Computed values

Formula & Symmetry & Case & Theory & Shortest chlorine-titanium distance [Å] & off-centre distance of chlorine from the closest ideal nitrogen site (vacated) [Å] \\
\hline
Ti₂N (dititanium nitride) & P4₂/mnm, no. 136 & Cl interstitial defect, most stable site, Cl replaces N and kicks it off its lattice site, Cl bonded to 6 Ti, displaced N off-lattice & DFT (r2SCAN) & 2.22 & 0.03 \\